Simulation summary

compound & space group & system & observed & functional & remark & result \\
\hline
Pt2Ge3 & Pnma & - & - & r²SCAN, from the Fermi surface & - & average plasma frequency 3.84 eV \\
BiAuO$_2$ & P2$_1$/m & gap: HSE06, wavelength: 633, pitch: 285, height: 316 & - & an index that was given by hand & with an index that was given by hand & efficiency of one zone of a flat lens at a wavelength of 633 nm 66 %; real part of the film's complex refractive index at 633 nm 2.60; imaginary refractive index k of the film at 633 nm 0.00 \\
Fe$_3$Si (101) & P4/mmm & - & - & r²SCAN & - & E$_{surf}$ 2.17 J m⁻² \\
Sn$_3$O$_4$ & P2$_1$/c & - & - & r²SCAN+rVV10 & - & mean free path above which phonons carry half of the heat at 300 K (Boltzmann transport, r²SCAN) 83.0 nm; 4-phonon to total scattering rate ratio for heat-carrying modes (phonon BTE, r2SCAN, 300 K) 5.0 % \\
Cs4IrO4 & C2/m & - & - & r²SCAN & - & inverse absorption coefficient α⁻¹ at 30.4 nm from time-dependent density functional theory 36.2 nm; inverse absorption coefficient α⁻¹ at 58.4 nm from time-dependent density functional theory 7.3 nm; R(30.4 nm) from TDDFT 0.59 %; R(58.4 nm) from TDDFT 13.3 % \\
In2SnSe & I-42d & - & - & Boltzmann equation in r²SCAN & - & proportion of κ$_L$ due to wave-like phonon tunnelling at 300 K (Boltzmann equation, r2SCAN) 2.73 %; mean relative spectral width of the phonon modes at 300 K from Boltzmann transport theory at the r²SCAN level 2.05 % \\
Ruddlesden–Popper Sr$_3$Ti$_2$O$_7$ & I4/mmm & - & - & Boltzmann equation in r²SCAN & - & proportion of κ$_L$ due to wave-like phonon tunnelling at 300 K (Boltzmann equation, r2SCAN) 17.52 %; r2SCAN Boltzmann-transport lattice thermal conductivity anisotropy (highest/lowest direction) at 300 K 1.96; lowest directional κ$_L$ at 300 K (r2SCAN, phonon BTE) 2.90 W m⁻¹ K⁻¹; mean relative spectral width of the phonon modes at 300 K from Boltzmann transport theory at the r²SCAN level 4.13 %; directionally averaged lattice thermal conductivity κ$_L$ at 300 K from the r2SCAN phonon BTE 4.75 W m⁻¹ K⁻¹; average lattice thermal conductivity at 300 K for a grain size of 20 nm (r2SCAN) 3.43 W m⁻¹ K⁻¹ \\
ordered Mg$_{0.5}$Cd$_{0.25}$Zn$_{0.25}$S & Pmn2$_1$ & - & - & r²SCAN+rVV10 & - & ρ$_{calc}$ 3.31 g/cm³; energy relative to competing phases 31 meV atom⁻¹; cohesive energy 3.62 eV per atom \\
Be$_3$N$_2$ & P6$_3$/mmc & - & formation enthalpy -571.1 kJ/mol (hexagonal, 298.15 K) & rev-vdW-DF2 & - & E$_{form}$ -1.18 eV per atom \\
Ba$_3$Sn$_2$ & P4$_3$2$_1$2 & - & - & AMSET without the carriers' screening of phonons (r²SCAN's bands fitted to HSE06's, with spin-orbit coupling) & - & AMSET hole drift mobility at T = 900 K 2 cm² V⁻¹ s⁻¹; p-type PF_max (AMSET, 900 K) 5.2 μW/(cm K²); p-type Seebeck coefficient S (10¹⁹ cm⁻³, 900 K, AMSET) 102 μV K⁻¹; p-type zT_max at 900 K for an assumed κ$_{lat}$ 0.42; AMSET hole mobility along the second-best axis at 900 K 2 cm² V⁻¹ s⁻¹; inverse hole lifetime due to polar phonons in the impurity-free crystal at 900 K 186.8 per ps \\
CH2ON4 & P41212 & - & - & r²SCAN+rVV10 & - & elastic shear modulus 7 GPa; tensile modulus 18 GPa \\
Cu2ZnGeTe3S & Cm & - & - & HSE & - & calculated smallest direct band-gap energy E$_g$,dir 0.72 eV; ρ$_{calc}$ 5.62 g/cm³; energy relative to competing phases 43 meV atom⁻¹ \\